Compound & Space group & Case & Theory & Remark & Result \\
\hline
uncovered In$_{0.5}$Ga$_{0.5}$As (110) crystal face & - & etch step *AsH + HCl(g) → Cl (on 1 In) + *AsH-H (HCl splitting its H-Cl bond; once the site has reacted with 1 HCl), simulation cell of 1.46 nm² & r²SCAN+rVV10 & its k-points omit Γ, so the gap may be too wide; the alloy is an ordered stand-in & highest occupied level of the slab (before the step, relative to vacuum) -5.61 eV; lowest unoccupied level of the slab (before the step, relative to vacuum) -3.96 eV \\
gas-phase formation of Ti(OH)$_2$I$_2$ and HI from Ti(OH)I$_3$ and H$_2$O by protonolysis & - & - & transition-state theory with Eckart tunneling on ωB97M-V//ωB97X-D3(BJ) & this method missed its lab check on rates; a structure keeps a stray imaginary mode & log10 of the reaction probability per collision (100 °C, high-pressure limit) -8.5; log10 of the reaction probability per collision (200 °C, high-pressure limit) -7.7; log10 of the reaction probability per collision (300 °C, high-pressure limit) -7.0; log10 of the reaction probability per collision (400 °C, high-pressure limit) -6.6 \\
amorphous In-Ga-Zn oxide (In:Ga:Zn = 3:1:1) & - & O atom (bonded to 2 In and 2 Ga at 1.94 to 2.24 Å), defect-free, quenched sample 7 & r2SCAN meta-GGA & such values missed their lab check; a learned potential made the glass & quadrupole coupling C_Q of ¹⁷O 1.69 MHz; field-gradient asymmetry η 0.54 \\
a-GaZnO (Ga:Zn = 5:1) & - & metal atom (of those within 4 Å) whose 1s level changes most at interstitial H (charge +1) & LAK on r²SCAN geometries & such values missed their lab check; a learned potential made the glass; some sites include a lasting rearrangement of the glass & size of the quadrupole coupling C_Q of ⁶⁷Zn (mean over the 3 sites where it's bonded to 5 O) 13.6 MHz; size of the quadrupole coupling C_Q of ⁷¹Ga (mean over 22 sites where that is Ga) 20.0 MHz; size of the quadrupole coupling C_Q of ⁷¹Ga (lowest of 22 sites where that is Ga) 10.2 MHz; size of the quadrupole coupling C_Q of ⁷¹Ga (highest of 22 sites where that is Ga) 33.1 MHz; scatter (1σ) of the size of the quadrupole coupling C_Q of ⁷¹Ga (over 22 sites where that is Ga) 6.5 MHz; size of the quadrupole coupling C_Q of ⁷¹Ga (mean over the 16 sites where it's bonded to 4 O) 21.3 MHz \\
surface step SiH$_3$CH$_3$(ads) → CH$_3$(ads) + SiH$_3$(ads) on Ni/Si-terminated NiSi(111) with a preadsorbed Cp coverage of 1.9 nm⁻² & - & in-plane cell area 1.54 nm² & optB88-vdW//rev-vdW-DF2 & the same calculation in rev-vdW-DF2 missed its lab check on clean surfaces' barriers; the clean surface was searched harder than the layer; only an estimate, as no saddle converged; the clean surface's cell may differ in width; it binds differently on the clean surface & energy of the transition state less that on the clean surface, both relative to the gas -0.39 eV \\
P3̅m1 HfS$_2$ with Br at 3.1×10²⁰ cm⁻³ on 1.04% of S sites & - & bulk layered structure, periodically repeated neutral impurities, r2SCAN+rVV10 lattice of the pure host, spin-orbit coupling not included & LAK on r²SCAN+rVV10 geometries & not checked against measurements & theoretical band gap of the undoped host 1.620 eV \\
gaseous SrS & - & name: strontium monosulfide & binary-encounter-Bethe (BEB) theory on G0W0 levels//ωB97X-D3(BJ) & not checked against measurements & total electron-impact ionization cross section at 8 eV 3.15 Å²; total electron-impact ionization cross section at 10 eV 6.38 Å²; total electron-impact ionization cross section at 12 eV 8.83 Å²; total electron-impact ionization cross section at 15 eV 11.4 Å²; total electron-impact ionization cross section at 20 eV 13.9 Å²; total electron-impact ionization cross section at 30 eV 15.7 Å² \\
interstitial O$_2$ molecule in a-InZnO with In:Zn = 1:1 & - & mean for sites next to voids, Fermi energy at the conduction band edge, with respect to gaseous O$_2$ & HSE06 hybrid DFT & a learned potential made the glass; not checked against measurements, and a related check on crystals missed; without dispersion & formation energy (charge 0) 1.47 eV \\
reaction Si$_3$H$_8$* → SiH$_3$SiH$_2$SiH$_2$* + H* on Ru/Si-terminated CsCl-type RuSi(110) precovered with 12.3 O per nm² & - & in-plane cell area 0.97 nm² & r²SCAN+rVV10//rev-vdW-DF2 & the same calculation in rev-vdW-DF2 missed its lab check on clean surfaces' barriers; the layer has a lower arrangement that the search missed; the surface itself rearranges; counts from the reactant's rearranged layer; the search may have missed a lower arrangement of the layer; may include a further rebuilding of the surface; any barrier to entering the layer is left out & energy of the transition state relative to the gas-phase reactant 0.09 eV \\
gaseous Al(OH)(Me-amd)2 & - & name: bis(N,N'-dimethylacetamidinato)(hydroxo)aluminium & ωB97M-V without VV10//ωB97X-D3(BJ) & not checked against measurements & mean static electronic polarizability 23.2 Å³ \\
diamond cubic Si & Fd-3m & S on Si's site next to Se on Si's site, in its lowest form at each charge & DD-r²SCAN & - & relaxation volume (charge 0) 3.3 Å³; slope of the formation energy with tensile biaxial strain in the (001) plane (charge 0) -26 meV/%; slope of the formation energy with tensile strain under uniaxial stress along [110] (charge 0, minimum over orientations) -33 meV/%; slope of the formation energy with tensile strain under uniaxial stress along [110] (charge 0, maximum over orientations) 8 meV/% \\
MgO(100) (clean surface) & - & C atom (bonded to N and 3 C; one of 2 alike) of intact adsorbed SiH2(NHtBu)2, θ = 0.71 nm⁻² & HSE06 ΔSCF on r²SCAN+rVV10 geometries & its lab check passed, but had no case like this & core-level C 1s binding energy (from the vacuum level of the adsorbate-free surface, calibrated to one measured line) 290.61 eV \\
Rh & Fm$\bar{3}$m & tungsten as a solute on the (111) face, hcp-site tungsten adatoms on the 12.3 Å wide terraces of non-reconstructed vicinal (332), spaced 8.0 Å apart parallel to the close-packed B step with triangular microfacets & GGA-PBEsol & - & height above the unrelaxed terrace 1.62 Å; shortest W-Rh distance 2.29 Å \\
monoclinic ZrO$_2$ & P2$_1$/c & pair made of Ga substituting for Zr and a vacancy on the O sublattice, charge -2, spin 1/2, on the O site with 3 Zr at a mean 2.09 Å, about C1 symmetry, nucleus: O with 3 Zr at 2.04 to 2.18 Å, 3.82 Å from the atom with the most spin & HSE06 hybrid DFT & - & principal ¹⁷O hyperfine value (smallest in size) -5.37 MHz; principal ¹⁷O hyperfine value (middle in size) -5.46 MHz; principal ¹⁷O hyperfine value (largest in size) -7.75 MHz; core-polarization part of the isotropic ¹⁷O hyperfine coupling 0.45 MHz \\
the reaction Ru(Me-amd)2(CO)2* → Ru(Me-amd)2(CO)* + CO* on Ru(0001) precovered with 5.0 CH3 per nm² & - & 1.59 nm² cell, Me-amd: N,N'-dimethylacetamidinate & r²SCAN+rVV10//rev-vdW-DF2 & the same calculation in rev-vdW-DF2 missed its lab check on clean surfaces' barriers & activation barrier from the adsorbed reactant 0.65 eV \\
TS for the homogeneous vapor-phase exchange of ligands that converts HfH$_2$Cl$_2$ and SiH$_4$ into HfH$_3$Cl and SiH$_3$Cl & - & along the singlet reaction coordinate & ωB97X-D3(BJ) & - & Hf-Cl distance (breaking bond) 2.57 Å; Hf-Cl Mayer bond order (breaking bond) 0.50; Si-H distance (breaking bond) 1.67 Å; Si-H Mayer bond order (breaking bond) 0.49; Hf-H distance (forming bond) 1.95 Å; Hf-H Mayer bond order (forming bond) 0.43 \\
GaN(10$\bar{1}$0) (clean surface) & - & surface Ga atom (bonded to 3 N, and to Mo of the adsorbate; level with the adsorbate-free surface's top heavy atom) beside intact adsorbed Mo(CO)6, θ = 1.01 nm⁻² & HSE06 ΔSCF on r²SCAN+rVV10 geometries & its lab check passed, but had no case like this; its calibration, in a metal, may not carry over & core-level Ga 2p3/2 binding energy (from the vacuum level of the adsorbate-free surface, calibrated to one measured line) 1122.57 eV \\
Ge(111), with one Br on each top Ge atom & - & etch step (*Ge)3GeBr + HCl(g) → (*Ge)2GeBrCl + *GeH (HCl breaking the Ge-Ge back bond), 1.25 nm² cell & r²SCAN+rVV10 & - & Ge-Cl distance at the transition state (a bond that the reaction forms) 2.31 Å; Ge-H distance at the transition state (a bond that the reaction forms) 1.75 Å; Cl-H distance at the transition state (a bond that the reaction breaks) 1.51 Å; Ge-Ge distance at the transition state (a bond that the reaction breaks) 3.05 Å; lower bound on the transition state's imaginary frequency 515 cm-1 \\
the reaction Mo(N(CH3)2)3(NH3)* → Mo(HN(CH3)2)(N(CH3)2)2(NH2)* on Mo/N-terminated β-Mo2N(001) & - & - & r²SCAN+rVV10//rev-vdW-DF2 & this method puts whole depositions too far uphill & reaction energy (each species adsorbed separately) -0.62 eV \\
elementary step SiCl$_4$* → SiCl$_3$* + Cl* on the Si-terminated (10$\bar{1}$2) surface of NbSi$_2$ at a preadsorbed Si coverage of 13.7 nm⁻² & - & in-plane cell area 1.53 nm² & rev-vdW-DF2 & the layer has a lower arrangement that the search missed & Cl-Si distance in the transition state (breaking bond) 2.24 Å; magnitude of the transition state's imaginary frequency (rigid slab) 37 cm-1; net Bader charge on the adsorbate in the transition state -0.49 e; zero-point correction to the forward barrier -0.03 eV \\
gas-phase dissociative electron attachment e⁻ + NiMe2(cod) → NiMe(cod)⁻ (rearranged) + CH3 & - & cod: 1,5-cyclooctadiene & r²SCAN-D4//ωB97X-D3(BJ) & not checked against measurements & thermochemical threshold energy at 0 K 1.53 eV \\
EtSH adsorbed on fluorinated α-Al2O3(1-102), with 8.2 terminal F and 8.2 bridging F per nm² & - & molecular adsorption, coverage 0.82 nm⁻² & HSE06-D3//r²SCAN+rVV10 & not checked against measurements; the surface is metastable, as it has a lower form; a bond of the surface opens & adsorption energy (negative if bound) -0.74 eV \\
atomic Cl adsorbed on Si-terminated CoSi2(111) precovered with 5.4 Co per nm² & - & 1.12 nm² cell & optB88-vdW//rev-vdW-DF2 & the same calculation in rev-vdW-DF2 missed its lab check on clean surfaces & adsorption energy (negative if bound) -3.40 eV; change in adsorption energy from the clean surface (positive if weaker) -0.24 eV \\
F-decorated V_S near the interface between amorphous HfO$_2$ and monolayer MoS$_2$ & - & interface 1, 1.5 Å deep in the monolayer MoS$_2$ & HSE06+D3(BJ) & one site in one model & net spin moment (charge state -1) 0.00 μB; length of the F atom's shortest bond, to Mo (charge state -1) 2.115 Å; intrinsic atomic orbital (IAO) charge of the F atom (charge state -1) -0.52 e \\
the reactant complex of the gas-phase abstraction Ni(dmap)2 + CH3 → Ni(CH3N(CH2)CH2CH(CH3)O)(dmap) + CH4 & - & doublet; dmap: 1-dimethylamino-2-propoxide & r²SCAN-D4//ωB97X-D3(BJ) & not checked against measurements & enthalpy at 298 K relative to the separated reactants -9.6 kJ/mol \\
reaction Al(CH3CH(CH2)CH3)(acac)* → Al(CH3CH(CH2)CH3)* + acac* on Al-terminated NiAl(100) & - & acac: acetylacetonate & rev-vdW-DF2 & this method missed its lab check & activation barrier from the adsorbed reactant 0.90 eV \\
a-InGaO (In:Ga = 2:1) & - & In atom (bonded to 6 O; 3.87 Å from the defect) at two interstitial H from a split H2 (charge 0; as one H on metal and a hydroxyl; the metals nearest to either H are In at 1.8 Å, Ga at 2.6 Å, In at 2.7 Å, In at 2.7 Å and In at 2.8 Å) & r2SCAN meta-GGA & not checked against measurements; a learned potential made the glass; with the core hole its sign may differ & initial-state In 1s binding-energy shift (relative to its element's mean in the defect-free film) 0.23 eV; initial-state In 1s binding-energy shift (relative to the same atom without the defect) 0.03 eV \\
MoCl$_5$* dissociation to MoCl$_4$* + Cl* over Cl-precovered (4.8 nm⁻²), Si-terminated tetragonal MoSi$_2$(112) & - & in-plane cell area 1.24 nm² & harmonic transition-state theory on optB88-vdW//rev-vdW-DF2 & the same calculation in rev-vdW-DF2 missed its lab check on clean surfaces' barriers; the surface itself rearranges; the layer rearranges into a higher form than its reference, and a lower one may exist; may be too fast, as any rise to the separated fragments isn't counted & log10 of the reaction probability per collision from the gas (300 °C, if the layer doesn't block it) -0.1 \\
the aqueous cleavage of the Si-Ge bond of Si(GeH3)2(OH)-GeH3 (a cluster model of SiGe) by NH2O⁻ & - & 3 further explicit waters, etchant at 1 mol/L, associative path & r²SCAN-D4/SMD//B3LYP-D4 & this method missed its lab check & Gibbs energy of the reactant complex relative to the separated reactants (25 °C) -26.7 kJ/mol; Gibbs energy of the first transition state relative to the separated reactants (Si-O forms and H transfer, 25 °C) 13.5 kJ/mol; Gibbs energy of the first intermediate relative to the separated reactants (adduct, 25 °C) -9.1 kJ/mol; Gibbs energy of the second intermediate relative to the separated reactants (with the bond broken and a new group on the center, 25 °C) -11.5 kJ/mol; Gibbs energy of the third transition state relative to the separated reactants (H transfer, 25 °C) -13.2 kJ/mol; Gibbs energy of the product complex relative to the separated reactants (25 °C) -79.7 kJ/mol \\
N-substituted m-phase Hf$_{0.5}$Zr$_{0.5}$O$_2$ (P21/c) with an anion-site N fraction of 3.12% and a compensating O-vacancy fraction of 1.56% & - & on a (111) polar-phase template at 0% epitaxial strain, in its own energetically favored orientation, one Hf$_{16}$Zr$_{16}$O$_{61}$N$_2$ quasirandom configuration & DFT-LDA & not checked against measurements; the monoclinic phase is strongly distorted & theoretical band gap (counting any defect levels) 3.36 eV \\
Si-O bond breaking by OH⁻ in the water-solvated Si(CH$_3$)(OH)$_2$-OSiH$_3$ cluster model of a low-permittivity organosilicate & - & 6 added explicit waters, c(etchant) = 1 mol/L, along the associative path & ωB97M-V/SMD//B3LYP-D4 & this method missed its lab check; the change with temperature is unreliable & Gibbs energy barrier at 80 °C (largest rise from the reactants or any minimum reached first) 62.4 kJ/mol; log10 of the Eyring rate per bond in s⁻¹ (80 °C, 1 mol/L of etchant) 3.6 \\
parallel bilayer of boron phosphide sliding from Ab Bc to Ab Ca stacking & - & registry given bottom first, anions in caps & rev-vdW-DF2 & not checked against measurements & energy of a shear domain wall (Frenkel-Kontorova model) 0.762 eV/nm; energy of a tensile domain wall (Frenkel-Kontorova model) 1.259 eV/nm; width of a tensile domain wall (Frenkel-Kontorova model) 8.14 nm \\